Relaxed structures from a DFT study of interstitial C in Ga7AlAs8 (F-43m)

They can include metastable forms and reference structures, such as a clean host or a free molecule. Learned potentials proposed many of the starting structures, and made any amorphous part.

A periodic cell (Al8As64CGa56, charge +1, atomic moments summing to 0.5 μB), relaxed in r2SCAN with forces of up to 0.11 eV/Å left:
129
Lattice="-11.3396 0 11.3396 0 11.3396 11.3396 -11.3396 11.3396 0" pbc="T T T"
As -1.418 1.418 1.402
As -4.254 4.252 1.405
As -7.086 7.087 1.416
As -9.918 9.919 1.402
Ga -8.49 5.682 2.857
Ga -5.679 8.487 2.857
As -4.301 1.366 4.178
As -1.378 4.289 4.183
As -12.786 9.885 4.182
As -9.869 12.795 4.175
As -7.078 4.249 4.26
As -9.927 7.096 4.257
As -4.252 7.073 4.265
As -7.092 9.926 4.256
Ga -2.774 2.752 5.444
Al -11.418 11.442 5.445
Ga -8.506 2.837 5.669
Al -5.639 5.632 5.683
Ga -11.339 5.673 5.67
Ga -0.007 5.677 5.669
Ga -8.546 8.548 5.675
Ga -2.835 8.501 5.668
Ga -5.668 11.337 5.671
C -12.739 12.749 6.08
As -4.154 4.153 7.028
As -10.024 10.034 7.026
As -7.094 1.411 7.087
As -9.922 4.257 7.085
As -12.764 7.087 7.087
As -7.09 7.093 7.058
As -1.409 7.088 7.087
As -15.605 9.911 7.072
As -4.253 9.917 7.085
As -7.081 12.763 7.086
As -9.906 15.597 7.074
As -12.772 12.773 7.877
Ga -5.66 2.839 8.468
Ga -2.833 5.649 8.467
Ga -8.501 5.688 8.486
Ga -11.342 8.534 8.459
Ga -5.679 8.495 8.488
Ga -8.521 11.339 8.467
Ga -14.401 11.166 8.765
Ga -11.131 14.364 8.767
As -9.923 1.417 9.914
As -12.755 4.255 9.914
As -7.073 4.26 9.889
As -15.595 7.089 9.92
As -9.927 7.118 9.887
As -4.255 7.063 9.889
As -18.43 9.922 9.92
As -7.107 9.922 9.888
As -1.421 9.92 9.914
As -4.256 12.753 9.917
As -7.084 15.593 9.922
As -9.923 18.421 9.92
As -12.738 9.875 9.994
As -9.848 12.728 10.017
As -15.685 12.794 10.026
As -12.783 15.658 10.006
Ga -8.492 2.841 11.307
Ga -17.01 5.673 11.335
Al -11.337 5.692 11.3
Ga -5.671 5.67 11.325
Ga -8.502 8.505 11.322
Ga -2.839 8.484 11.307
Al -5.684 11.332 11.306
Ga -14.199 8.472 11.386
Al -17.06 11.316 11.393
Ga -11.337 11.338 11.396
Ga -14.174 14.176 11.396
Ga -8.455 14.197 11.396
Al -11.316 17.046 11.386
As -9.906 4.28 12.699
As -7.09 7.085 12.745
As -4.274 9.898 12.702
As -12.743 7.079 12.756
As -15.606 9.913 12.783
As -9.91 9.906 12.774
As -7.07 12.738 12.762
As -18.437 12.774 12.759
As -12.757 12.754 12.79
As -15.604 15.607 12.771
As -9.908 15.605 12.781
As -12.768 18.433 12.756
Ga -11.307 2.857 14.11
Ga -19.826 11.331 14.148
Ga -2.856 11.305 14.11
Ga -14.189 5.685 14.153
Ga -8.507 5.666 14.159
Ga -11.341 8.497 14.186
Ga -5.668 8.503 14.157
Ga -14.184 11.328 14.195
Ga -8.5 11.34 14.183
Ga -17.015 14.177 14.182
Ga -11.328 14.184 14.191
Ga -5.685 14.186 14.155
Ga -14.174 17.019 14.183
Ga -11.33 19.83 14.15
As -9.916 7.078 15.593
As -12.753 9.917 15.599
As -7.086 9.91 15.589
As -15.599 12.759 15.596
As -9.918 12.755 15.596
As -18.428 15.605 15.59
As -12.758 15.599 15.595
As -15.6 18.435 15.592
Ga -8.508 8.502 17.01
Al -11.341 11.343 17.008
Ga -5.691 11.343 17.006
Ga -19.824 14.165 16.997
Ga -14.173 14.174 17.01
Al -17.006 17.011 17.005
Ga -14.161 19.837 16.998
As -9.926 9.921 18.418
As -12.756 12.757 18.422
As -15.592 15.595 18.419
As -18.424 18.424 18.418
Ga -14.175 11.341 19.836
Ga -8.514 11.332 19.842
Ga -17 14.179 19.843
Ga -11.341 14.175 19.837
Ga -19.831 17.019 19.844
Ga -14.179 17.004 19.844
Ga -22.673 19.848 19.845
Ga -17.024 19.835 19.845
Ga -11.34 11.337 22.668
Ga -14.174 14.174 22.665
Ga -19.842 19.838 22.67

A periodic cell (Al8As64CGa56, charge -2), relaxed in r2SCAN:
129
Lattice="-11.3396 0 11.3396 0 11.3396 11.3396 -11.3396 11.3396 0" pbc="T T T"
Ga -11.344 11.351 0.019
As -1.424 1.432 1.43
As -4.25 4.258 1.423
As -7.087 7.084 1.415
As -9.927 9.923 1.435
Ga -5.668 2.831 2.841
Ga -2.816 5.664 2.849
Ga -14.174 11.335 2.838
Ga -8.506 11.335 2.855
As -4.25 1.418 4.268
As -7.085 4.254 4.262
As -1.395 4.257 4.272
As -9.932 7.08 4.256
As -4.246 7.082 4.266
As -7.081 9.902 4.255
As -12.722 9.958 4.259
As -9.833 12.83 4.281
Al -11.273 11.379 5.643
Ga -8.508 2.838 5.685
Al -5.666 5.666 5.686
Ga -0.023 5.71 5.726
Ga -8.499 8.488 5.678
Ga -2.843 8.52 5.686
Ga -5.682 11.33 5.684
Ga -14.159 14.177 5.68
As -7.107 12.844 6.991
As -7.086 1.419 7.103
As -4.249 4.249 7.104
As -9.926 4.257 7.102
As -12.77 7.097 7.069
As -7.08 7.076 7.107
As -1.457 7.108 7.132
As -15.576 9.916 7.08
As -9.91 9.923 7.081
As -4.268 9.921 7.114
As -12.724 12.75 7.074
As -9.941 15.622 7.111
Ga -8.464 11.378 8.443
Ga -8.515 0.023 8.54
Ga -11.35 2.836 8.521
Ga -8.494 5.657 8.54
Ga -2.866 5.683 8.548
Ga -11.316 8.475 8.497
Ga -5.665 8.496 8.543
Ga -0.017 8.526 8.535
Ga -14.145 11.317 8.475
Ga -2.843 11.353 8.519
Ga -16.998 14.164 8.529
Ga -11.306 14.184 8.476
As -12.754 4.286 9.921
As -15.591 7.075 9.901
As -18.42 9.899 9.895
As -12.73 9.902 9.91
As -7.091 9.949 9.912
As -15.551 12.723 9.897
As -9.9 12.753 9.899
As -4.263 12.769 9.934
As -12.687 15.611 9.866
As -7.093 15.596 9.905
As -9.921 1.448 9.966
As -7.07 4.24 9.962
As -9.896 7.094 9.952
As -4.296 7.065 9.991
As -1.438 9.935 9.952
As -9.941 18.444 9.954
Ga -14.027 14.127 11.217
Ga -14.165 2.85 11.332
Ga -19.845 8.52 11.344
Ga -14.147 8.463 11.318
Al -16.971 11.266 11.277
Ga -11.29 11.313 11.322
Al -5.665 11.336 11.347
Ga -8.499 14.178 11.333
Al -11.281 5.651 11.38
Ga -8.429 8.484 11.389
Ga -19.817 14.188 11.41
Al -11.357 17.026 11.365
Ga -14.192 19.84 11.368
Ga -17.021 16.95 11.47
As -15.411 15.473 12.605
As -15.561 9.882 12.734
As -18.415 12.607 12.668
As -12.711 12.716 12.733
As -12.732 7.072 12.761
As -9.898 9.912 12.755
As -4.275 9.917 12.784
As -7.089 12.755 12.762
As -9.929 15.588 12.757
As -12.795 18.408 12.794
As -9.856 4.273 12.861
As -7.159 7.005 12.88
Ga -16.741 13.801 13.935
Ga -16.995 8.493 14.171
Ga -11.337 8.52 14.176
Ga -14.097 11.252 14.153
Ga -8.501 11.331 14.194
Ga -22.649 14.161 14.187
Ga -11.347 14.166 14.178
Ga -14.269 16.975 14.197
Ga -8.51 17.005 14.177
Ga -17.01 19.792 14.195
Ga -11.359 19.84 14.171
Ga -19.883 16.906 14.564
As -17.464 15.83 14.68
As -12.722 9.901 15.611
As -7.089 9.91 15.608
As -15.491 12.595 15.593
As -9.926 12.757 15.606
As -12.782 15.581 15.587
As -10.003 7.177 15.66
As -15.659 18.387 15.676
C -18.925 16.006 16.059
Ga -19.763 14.48 16.903
Al -17.336 16.873 16.904
Al -11.353 11.36 17.033
Ga -14.231 14.183 16.99
Ga -11.361 16.996 17.009
Ga -14.189 19.854 16.95
Ga -17.015 22.669 17.02
Ga -19.868 19.874 17.066
As -15.699 15.609 18.343
As -12.784 12.78 18.43
As -18.433 18.452 18.448
As -9.945 9.962 18.468
Ga -17.008 14.166 19.816
Ga -19.867 17.05 19.849
Ga -14.22 16.988 19.779
Ga -17.013 19.838 19.823
Ga -17.012 17.003 22.666

A periodic cell (Al8As64CGa56, charge -1, atomic moments summing to 0.5 μB), relaxed in r2SCAN with forces of up to 0.11 eV/Å left:
129
Lattice="-11.3396 0 11.3396 0 11.3396 11.3396 -11.3396 11.3396 0" pbc="T T T"
Ga -2.828 2.831 0.003
Ga -5.659 5.662 0.01
As -1.4 1.404 1.406
As -4.242 4.246 1.428
As -7.083 7.084 1.422
As -9.915 9.919 1.42
Ga -8.5 11.334 2.85
Ga -11.328 8.504 2.852
As -4.246 1.355 4.176
As -7.12 4.228 4.199
As -1.347 4.249 4.175
As -4.224 7.126 4.199
As -9.911 7.096 4.258
As -12.751 9.929 4.254
As -7.093 9.916 4.258
As -9.926 12.755 4.255
Ga -2.878 2.887 5.494
Al -5.514 5.52 5.497
Ga -8.479 2.839 5.677
Ga -11.318 5.667 5.67
Ga -14.162 8.503 5.669
Ga -8.492 8.497 5.713
Ga -2.83 8.481 5.677
Ga -5.661 11.32 5.672
Ga -16.983 11.351 5.666
Al -11.383 11.386 5.683
Ga -8.499 14.166 5.669
Ga -11.343 16.986 5.666
C -4.187 4.191 5.952
As -7.007 7.013 6.963
As -12.834 12.837 7.042
As -7.04 1.437 7.108
As -9.902 4.25 7.092
As -1.433 7.039 7.109
As -12.741 7.086 7.088
As -15.582 9.921 7.088
As -4.244 9.903 7.094
As -9.946 9.951 7.065
As -7.08 12.745 7.088
As -9.916 15.584 7.09
As -4.659 4.653 7.748
Ga -11.326 2.831 8.504
Ga -14.162 5.666 8.504
Ga -8.422 5.668 8.462
Ga -5.664 8.427 8.465
Ga -17 8.503 8.508
Ga -11.313 8.508 8.499
Ga -19.819 11.347 8.497
Ga -8.505 11.319 8.5
Ga -2.825 11.328 8.504
Ga -14.156 11.353 8.485
Ga -11.349 14.157 8.485
Ga -5.662 14.165 8.506
Ga -8.498 17.005 8.507
Ga -11.343 19.821 8.497
Ga -17.041 14.086 8.716
Ga -14.088 17.04 8.713
As -9.906 1.416 9.925
As -12.746 4.248 9.922
As -15.583 7.082 9.925
As -9.879 7.072 9.883
As -18.417 9.922 9.927
As -12.743 9.927 9.905
As -7.069 9.886 9.882
As -1.408 9.91 9.926
As -9.924 12.747 9.907
As -4.243 12.747 9.922
As -7.081 15.587 9.924
As -9.918 18.42 9.928
As -7.145 4.233 10.012
As -4.228 7.148 10.011
As -15.552 12.68 10.004
As -12.675 15.555 10.002
Al -11.31 5.678 11.306
Ga -19.835 8.5 11.339
Ga -14.161 8.515 11.33
Ga -8.491 8.496 11.322
Ga -11.328 11.331 11.339
Al -5.673 11.313 11.308
Ga -8.512 14.166 11.331
Al -17.004 11.306 11.378
Ga -19.875 14.172 11.394
Ga -14.149 14.155 11.374
Ga -17.004 17.01 11.355
Al -11.304 17.009 11.378
Ga -14.165 19.878 11.392
As -12.729 7.09 12.719
As -7.088 12.732 12.718
As -9.924 4.27 12.759
As -7.085 7.088 12.77
As -15.578 9.914 12.769
As -9.907 9.911 12.752
As -4.263 9.928 12.759
As -18.424 12.746 12.769
As -12.73 12.737 12.787
As -15.581 15.585 12.767
As -9.911 15.583 12.768
As -12.74 18.43 12.77
Ga -22.643 14.171 14.141
Ga -14.167 22.648 14.143
Ga -14.14 5.686 14.158
Ga -17.002 8.517 14.173
Ga -11.331 8.494 14.167
Ga -14.157 11.318 14.195
Ga -8.492 11.334 14.168
Ga -5.683 14.143 14.157
Ga -17.001 14.164 14.181
Ga -11.312 14.162 14.197
Ga -19.84 17.008 14.186
Ga -14.16 17.006 14.179
Ga -8.515 17.004 14.174
Ga -17.005 19.846 14.185
As -9.922 7.083 15.606
As -12.737 9.9 15.609
As -7.08 9.927 15.605
As -15.581 12.746 15.601
As -9.897 12.74 15.613
As -18.416 15.588 15.599
As -12.743 15.585 15.599
As -15.584 18.422 15.596
Al -11.322 11.324 17.011
Ga -14.161 14.165 17.017
Al -16.999 17.007 17.013
Ga -19.841 19.846 17.014
As -9.914 9.917 18.441
As -12.739 12.743 18.426
As -15.585 15.588 18.428
As -18.418 18.424 18.427
Ga -22.664 22.671 22.665

A periodic cell (Al4As32CGa28, charge +2), relaxed in r2SCAN with forces of up to 0.23 eV/Å left:
65
Lattice="0 11.3396 0 -11.3396 0 0 0 0 11.3396" pbc="T T T"
Ga -8.614 8.35 0.031
Al -11.216 5.762 0.836
As -7.061 1.399 1.38
As -1.378 1.425 1.383
As -4.2 4.256 1.375
As -7.072 7.029 1.404
As -9.939 9.892 1.403
As -4.233 9.907 1.389
As -1.514 7.225 1.647
As -9.751 4.125 1.653
Ga -2.829 0.016 2.788
Ga -5.612 2.808 2.779
Ga -5.669 8.505 2.79
Ga -8.46 11.3 2.782
Ga -11.336 2.741 2.909
Ga -2.889 5.629 2.907
Ga -8.365 5.65 2.952
Ga -11.322 8.6 2.952
As -4.239 1.4 4.23
As -7.062 9.909 4.233
As -9.886 1.323 4.253
As -6.973 4.197 4.28
As -1.412 4.217 4.256
As -9.883 7.084 4.251
As -4.305 7.079 4.253
As -1.435 9.993 4.28
Ga -8.428 2.748 5.596
Ga -11.319 5.656 5.607
Ga -2.888 8.543 5.596
Ga -2.828 2.798 5.657
Al -5.649 5.646 5.694
Ga -8.469 8.498 5.653
Al -11.326 11.322 5.692
Ga -5.653 11.329 5.653
As -9.861 4.199 6.957
As -1.438 7.103 6.957
As -7.063 1.377 7.098
As -1.417 1.384 7.077
As -4.253 4.205 7.074
As -7.061 7.091 7.081
As -9.88 9.909 7.077
As -4.255 9.915 7.092
Ga -11.212 2.752 8.333
Ga -2.885 5.746 8.334
Ga -0.09 8.55 8.347
Ga -8.422 5.545 8.352
Ga -5.644 2.787 8.51
Ga -5.663 8.498 8.513
Ga -8.478 11.303 8.515
Ga -2.838 11.33 8.505
As -1.278 4.345 9.623
As -10.118 6.854 9.711
As -9.91 1.416 9.91
As -4.197 1.43 9.945
As -7.075 4.24 9.906
As -4.218 7.061 9.905
As -7.149 9.821 9.949
As -1.391 9.902 9.906
C -0.053 5.576 10.313
Ga -8.482 2.825 11.316
Ga -2.699 2.925 11.289
Ga -5.643 5.65 11.312
Ga -2.817 8.5 11.307
Ga -11.322 11.332 11.316
Al -5.669 11.297 11.322

A periodic cell (Al4As32CGa28, atomic moments summing to 1.1 μB), relaxed in r2SCAN with forces of up to 0.27 eV/Å left:
65
Lattice="0 11.3396 0 -11.3396 0 0 0 0 11.3396" pbc="T T T"
Ga -8.509 8.541 0.022
Ga -2.864 8.505 0.004
Ga -0.048 11.306 0.072
As -7.097 1.471 1.379
As -1.431 1.457 1.438
As -9.926 4.269 1.4
As -4.261 4.283 1.4
As -7.095 7.088 1.405
As -1.431 7.096 1.412
As -9.935 9.917 1.429
As -4.265 9.945 1.41
Ga -8.509 0.019 2.767
Ga -2.844 0.021 2.831
Ga -5.666 2.858 2.814
Ga -0.006 2.892 2.846
Ga -8.522 5.685 2.824
Ga -5.668 8.504 2.813
Ga -0.016 8.517 2.821
Ga -2.816 5.677 2.858
As -9.965 1.362 4.189
As -4.244 1.449 4.245
As -7.094 4.263 4.244
As -4.267 7.088 4.247
As -9.906 7.156 4.207
As -1.436 9.926 4.237
As -7.068 9.973 4.194
As -1.34 4.33 4.335
Ga -8.345 2.59 5.492
Ga -8.491 8.58 5.61
Ga -5.6 11.293 5.643
Ga -2.829 2.886 5.656
Al -5.68 5.679 5.669
Ga -2.862 8.52 5.654
Al -0.021 11.323 5.667
Ga -11.279 5.876 5.753
As -7.043 7.195 7.02
As -7.006 1.311 7.063
As -1.486 1.378 7.059
As -4.267 4.271 7.082
C -9.981 5.274 7.076
As -1.472 7.177 7.105
As -9.935 9.933 7.079
As -4.238 9.916 7.085
As -9.627 3.487 7.336
Ga -8.665 6.004 8.368
Ga -2.904 0.032 8.516
Ga -5.736 2.882 8.477
Ga -2.839 5.688 8.485
Ga -5.656 8.532 8.505
Ga -0.059 8.585 8.526
Ga -8.512 11.326 8.505
Ga -0.135 2.619 8.643
As -7.239 4.352 9.778
As -4.305 1.475 9.919
As -1.413 4.266 9.907
As -4.268 7.086 9.917
As -7.083 9.93 9.928
As -1.484 9.973 9.946
As -9.953 1.31 10.014
As -9.992 7.209 9.984
Al -5.684 0.027 11.336
Ga -8.524 2.872 11.278
Ga -2.847 2.859 11.333
Ga -5.733 5.654 11.28
Al -0.006 5.687 11.338

A periodic cell (Al4As32CGa28, atomic moments summing to 1.1 μB), relaxed in r2SCAN with forces of up to 0.19 eV/Å left:
65
Lattice="0 11.3396 0 -11.3396 0 0 0 0 11.3396" pbc="T T T"
Al -5.7 0.056 0.008
Ga -5.663 5.692 0.014
Ga -8.507 8.501 0.004
Ga -2.916 8.495 0.036
Al -0.042 5.757 0.054
Ga -0.147 11.13 0.14
As -7.186 1.502 1.327
As -1.41 1.441 1.409
As -4.258 4.264 1.426
As -7.082 7.101 1.431
As -4.282 9.976 1.43
As -9.96 4.355 1.467
As -1.455 7.153 1.473
As -9.905 9.884 1.487
Ga -2.839 0.038 2.843
Ga -8.5 0.06 2.823
Ga -5.708 2.841 2.804
Ga -11.33 2.862 2.84
Ga -5.671 8.535 2.842
Ga -8.502 5.693 2.853
Ga -2.844 5.678 2.854
Ga -0.021 8.535 2.903
As -9.924 7.089 4.238
As -7.087 9.967 4.241
As -9.932 1.437 4.265
As -4.248 1.457 4.259
As -7.085 4.267 4.255
As -1.419 4.263 4.264
As -4.258 7.108 4.261
As -1.419 9.993 4.293
Ga -8.489 8.476 5.6
Ga -5.659 0.034 5.665
Al -11.327 0.051 5.734
Ga -2.784 2.832 5.728
Ga -8.514 2.856 5.667
Al -5.662 5.676 5.67
Ga -0.011 5.711 5.651
Ga -2.84 8.542 5.668
As -9.875 4.368 7.034
As -9.915 9.828 7.002
As -7.086 1.442 7.092
As -4.252 4.263 7.088
As -7.043 7.142 7.061
As -1.435 7.105 7.081
As -4.224 9.984 7.094
As -1.286 1.525 7.225
Ga -8.334 11.101 8.331
Ga -2.786 0.058 8.518
Ga -5.667 2.863 8.524
Ga -8.458 5.747 8.484
Ga -2.876 5.715 8.501
Ga -5.608 8.519 8.498
Ga -0.006 8.498 8.513
Ga -11.226 3.164 8.648
As -10.14 0.645 9.662
As -4.256 1.435 9.93
C -9.908 2.448 9.94
As -7.051 4.335 9.906
As -9.927 7.096 9.934
As -4.271 7.091 9.932
As -1.514 9.838 9.942
As -7.021 9.876 9.945
As -1.488 4.387 9.977
Ga -2.841 2.86 11.331
Ga -8.611 3.058 11.274

A periodic cell (Al4As32CGa28, atomic moments summing to 1.1 μB), relaxed in r2SCAN with forces of up to 0.17 eV/Å left:
65
Lattice="0 11.3396 0 -11.3396 0 0 0 0 11.3396" pbc="T T T"
As -1.454 1.38 1.302
As -7.022 1.458 1.305
As -9.887 4.282 1.331
As -9.955 9.845 1.268
As -4.234 4.249 1.394
As -7.078 7.083 1.397
As -1.413 7.078 1.397
As -4.25 9.914 1.399
Ga -8.638 0.103 2.508
Ga -11.254 2.719 2.607
Ga -2.827 0.006 2.792
Ga -5.653 2.827 2.803
Ga -2.787 5.631 2.824
Ga -8.507 5.667 2.798
Ga -11.32 8.499 2.794
Ga -5.705 8.542 2.825
C -9.978 1.37 3.224
As -7.207 10.036 4.135
As -4.247 1.411 4.222
As -1.315 4.144 4.163
As -7.064 4.261 4.216
As -9.914 7.083 4.22
As -4.243 7.085 4.208
As -1.389 9.934 4.215
As -9.661 1.222 5.031
Ga -5.716 0.006 5.599
Ga -2.803 2.83 5.613
Ga -11.329 5.635 5.602
Al -5.643 5.677 5.632
Ga -8.501 8.543 5.609
Ga -2.825 8.5 5.613
Ga -8.302 3.007 5.889
Al -0.11 11.182 5.873
As -4.225 4.247 7.035
As -7.075 7.108 7.015
As -1.411 7.057 7.023
As -4.274 9.917 7.005
As -1.461 1.421 7.113
As -9.921 4.311 7.123
As -6.989 1.414 7.166
As -9.919 9.817 7.165
Ga -11.33 2.829 8.496
Ga -5.58 2.838 8.521
Ga -8.479 5.728 8.481
Ga -2.828 5.666 8.458
Ga -0.006 8.408 8.511
Ga -5.657 8.499 8.452
Ga -8.498 11.328 8.504
Ga -2.889 11.32 8.464
As -1.458 9.873 9.841
As -9.917 1.412 9.907
As -4.233 1.399 9.918
As -7.042 4.285 9.857
As -1.419 4.256 9.891
As -9.917 7.043 9.919
As -4.246 7.081 9.886
As -7.065 9.9 9.893
Ga -0.042 11.289 11.239
Ga -2.841 2.832 11.292
Ga -8.463 2.875 11.262
Ga -5.653 5.674 11.324
Al -0.008 5.662 11.314
Ga -8.486 8.455 11.274
Ga -2.84 8.491 11.324
Al -5.646 11.316 11.299

A periodic cell (Al4As32CGa28, charge -1, atomic moments summing to 0.5 μB), relaxed in r2SCAN with forces of up to 0.25 eV/Å left:
65
Lattice="0 11.3396 0 -11.3396 0 0 0 0 11.3396" pbc="T T T"
Ga -5.656 5.68 -0.001
Al -5.549 0.169 0.188
Ga -2.867 2.788 0.197
As -9.923 4.275 1.403
As -7.105 7.093 1.396
As -1.412 7.103 1.401
As -9.927 9.914 1.399
As -1.345 1.415 1.488
As -7.154 1.464 1.483
As -4.248 4.339 1.485
As -4.237 9.897 1.464
Ga -8.537 0.004 2.826
Ga -5.694 2.898 2.846
Ga -8.508 5.69 2.826
Ga -5.687 8.502 2.825
Ga -0.003 8.521 2.825
Ga -2.814 11.336 2.848
Ga -11.303 2.85 2.85
Ga -2.844 5.739 2.853
As -9.93 1.413 4.244
As -4.255 1.442 4.235
As -1.399 4.292 4.232
As -9.933 7.098 4.249
As -4.273 7.114 4.249
As -7.103 9.925 4.242
As -7.108 4.301 4.28
As -1.403 9.919 4.275
Ga -5.674 0.011 5.64
Ga -8.555 2.847 5.624
Ga -2.826 2.872 5.631
Ga -2.843 8.481 5.647
Al -5.694 5.743 5.672
Ga 0.001 5.684 5.684
Ga -8.513 8.515 5.675
Al -11.304 11.338 5.663
As -7.156 1.439 6.995
As -1.34 1.476 7.006
As -4.229 4.344 7.01
As -4.244 9.892 7.016
As -9.924 4.264 7.095
As -7.083 7.148 7.125
As -1.417 7.098 7.099
As -9.899 9.94 7.113
Ga -5.71 2.916 8.294
Ga -2.742 11.337 8.31
Ga -8.448 0.009 8.539
Ga -0.012 2.871 8.523
Ga -8.495 5.686 8.508
Ga -2.831 5.674 8.521
Ga -11.334 8.521 8.516
Ga -5.668 8.595 8.559
As -4.631 1.055 9.287
As -9.92 1.439 9.913
As -7.054 4.246 9.901
As -9.96 7.058 9.928
As -4.248 7.108 9.922
As -1.433 9.97 9.903
As -1.507 4.186 9.963
As -7.038 9.998 10.042
C -4.233 1.535 11.112
Ga -11.33 0.019 11.336
Ga -8.501 2.849 11.332
Al -0.051 5.635 11.324
Ga -8.509 8.51 11.287
Ga -2.837 8.534 11.336

A periodic cell (Al4As32CGa28, charge -1, atomic moments summing to 0.5 μB), relaxed in r2SCAN with forces of up to 0.17 eV/Å left:
65
Lattice="0 11.3396 0 -11.3396 0 0 0 0 11.3396" pbc="T T T"
Ga -2.842 2.839 0.023
Ga -2.835 8.529 0.022
Al -0.026 5.732 0.071
As -9.943 9.853 1.343
As -7.051 1.412 1.386
As -9.917 4.267 1.428
As -4.253 4.278 1.391
As -7.12 7.082 1.443
As -4.253 9.94 1.429
As -1.395 1.476 1.455
As -1.445 7.123 1.485
Ga -8.441 11.191 2.673
Ga -2.801 0.011 2.835
Ga -5.601 2.828 2.784
Ga -5.651 8.482 2.833
Ga -11.277 2.863 2.916
Ga -2.834 5.647 2.892
Ga -8.537 5.664 2.893
Ga -11.336 8.505 2.907
As -9.816 1.225 4.058
As -6.97 4.267 4.186
As -7.064 9.896 4.237
As -4.215 1.428 4.259
As -4.255 7.09 4.278
As -1.386 9.981 4.297
As -1.338 4.332 4.353
As -9.965 7.04 4.371
Ga -8.102 2.505 5.399
Al -11.283 0.101 5.696
Ga -2.778 2.852 5.679
Al -5.673 5.684 5.708
Ga -8.496 8.505 5.677
Ga -2.835 8.542 5.656
Ga -5.593 11.281 5.651
As -10.153 3.274 6.095
Ga -11.333 5.726 6.053
As -6.936 1.324 7.117
As -4.222 4.28 7.095
As -7.175 7.019 7.118
As -4.242 9.892 7.097
As -9.919 9.952 7.096
As -1.352 1.515 7.165
As -1.502 7.213 7.184
C -10.311 4.642 7.457
Ga -8.805 5.546 8.389
Ga -8.53 0.056 8.502
Ga -2.831 0.058 8.48
Ga -5.645 2.88 8.513
Ga -5.742 8.498 8.497
Ga -11.314 3.202 8.559
Ga -2.895 5.74 8.563
Ga -0.013 8.585 8.568
As -7.17 4.282 9.845
As -4.251 1.441 9.93
As -9.949 1.537 9.88
As -9.965 7.083 9.922
As -7.118 9.946 9.924
As -1.503 4.359 10.03
As -4.322 7.137 9.967
As -1.445 9.994 9.955
Al -5.654 0 11.315
Ga -11.336 0.074 11.334
Ga -8.484 2.846 11.338
Ga -5.74 5.667 11.324
Ga -8.516 8.458 11.295

A periodic cell (Al4As32CGa28, atomic moments summing to 1.1 μB), relaxed in r2SCAN with forces of up to 0.10 eV/Å left:
65
Lattice="0 11.3396 0 -11.3396 0 0 0 0 11.3396" pbc="T T T"
Ga -8.576 2.819 0.011
Ga -2.831 2.841 0.007
Ga -5.667 5.675 0.009
Ga -2.816 8.583 0.016
As -7.114 1.389 1.359
As -1.404 1.415 1.407
As -9.935 4.263 1.41
As -4.242 4.263 1.416
As -7.092 7.102 1.407
As -1.377 7.13 1.365
As -9.913 9.93 1.396
As -4.252 9.938 1.413
Ga -8.505 0.002 2.827
Ga -11.313 2.83 2.816
Ga -5.698 2.806 2.765
Ga -8.533 5.682 2.798
Ga -2.79 5.72 2.779
Ga -11.322 8.518 2.825
Ga -5.674 8.532 2.815
Ga -2.824 11.32 2.806
As -7.138 4.228 4.143
As -4.272 1.371 4.151
As -1.363 4.288 4.172
As -9.915 7.103 4.248
As -4.222 7.136 4.177
As -1.401 9.93 4.242
As -9.927 1.405 4.252
As -7.09 9.928 4.251
Ga -2.913 2.906 5.442
Al -5.548 5.526 5.423
Ga -5.654 0.008 5.646
Ga -8.503 2.849 5.635
Ga -2.835 8.519 5.645
Al -0.035 0.035 5.676
Ga -11.322 5.666 5.651
Ga -8.453 8.467 5.678
C -4.268 4.188 6.018
As -1.508 1.518 7.002
As -6.962 6.972 6.991
As -7.075 1.437 7.065
As -9.906 4.257 7.07
As -1.396 7.107 7.063
As -9.908 9.934 7.051
As -4.248 9.927 7.066
As -4.438 4.503 7.826
Ga -2.826 0.032 8.45
Ga -0.014 2.837 8.444
Ga -5.653 8.463 8.447
Ga -8.498 0.002 8.473
Ga -8.455 5.677 8.458
Ga -11.308 8.525 8.483
Ga -5.805 2.71 8.717
Ga -2.653 5.855 8.727
As -9.943 1.416 9.876
As -9.891 7.088 9.879
As -7.08 9.895 9.861
As -1.409 9.951 9.879
As -4.232 1.355 9.974
As -1.345 4.235 9.967
As -7.171 4.253 10.005
As -4.242 7.176 10.001
Ga -11.335 0.005 11.315
Al -11.289 5.691 11.33
Ga -8.498 8.512 11.308
Al -5.69 11.287 11.324

A periodic cell (Al4As32CGa28, charge +2), relaxed in HSE06:
65
Lattice="0 11.3396 0 -11.3396 0 0 0 0 11.3396" pbc="T T T"
Ga -8.632 2.707 0.026
Ga -5.679 5.66 0.012
Al -0.007 5.67 0
Al -5.667 11.332 0.001
Ga -11.33 0.014 0.899
As -7.103 1.385 1.408
As -9.953 4.236 1.408
As -4.242 4.247 1.405
As -7.092 7.098 1.404
As -1.397 7.117 1.401
As -4.221 9.941 1.401
As -1.555 1.569 1.698
As -9.773 9.787 1.696
Ga -5.699 2.851 2.8
Ga -8.486 5.639 2.8
Ga -2.848 5.708 2.805
Ga -5.63 8.49 2.805
Ga -8.4 0.023 2.965
Ga -11.314 2.938 2.966
Ga -0.027 8.405 2.953
Ga -2.934 11.311 2.953
As -7.079 4.259 4.246
As -9.906 1.431 4.284
As -4.337 1.44 4.282
As -1.443 4.338 4.285
As -9.897 7.001 4.281
As -4.259 7.079 4.255
As -7 9.895 4.285
As -1.443 9.896 4.279
Ga -2.903 2.902 5.617
Ga -8.436 8.435 5.617
Al -0.006 11.332 5.625
Ga -8.485 2.853 5.669
Al -5.671 5.666 5.673
Ga -0.006 5.669 5.72
Ga -2.857 8.482 5.683
Ga -5.669 11.332 5.72
As -1.449 1.457 6.958
As -9.881 9.89 6.957
As -7.073 1.451 7.102
As -9.887 4.265 7.102
As -4.269 4.271 7.114
As -7.066 7.067 7.114
As -1.442 7.071 7.108
As -4.267 9.897 7.109
Ga -2.897 0.119 8.352
Ga -0.108 2.899 8.354
Ga -11.22 8.441 8.351
Ga -8.439 11.231 8.354
Ga -5.67 2.852 8.54
Ga -8.486 5.668 8.541
Ga -2.854 5.672 8.541
Ga -5.667 8.484 8.54
As -1.257 10.078 9.649
As -10.09 1.246 9.718
As -4.245 1.398 9.93
As -1.403 4.242 9.927
As -9.94 7.094 9.931
As -7.096 9.936 9.927
As -7.153 4.185 9.97
As -4.204 7.135 9.97
C -0.016 11.321 10.333
Ga -2.832 2.832 11.321
Ga -8.508 8.51 11.321
Ga -2.705 8.632 11.316
